rev-vdW-DF2 gives the band of the O-H stretch of weakly hydrogen-bonded OH bonded to Si (one mode per cell) at the reacting site after the step O-H* + O-Ru(EtCp)* → (O)2Ru* + EtCpH (earlier: Ru(EtCp)(dmpd) binds at O-H and loses dmpd as Hdmpd; dmpd = 2,4-dimethylpentadienyl) on a-SiO2 (4.1 OH/nm²) (1.5 nm² cell) (remark: not checked against measurements; one small patch, and a learned potential made the glass; the product may have lower forms) an IR band intensity per simulation cell (electric field along the surface normal) of 51 km/mol.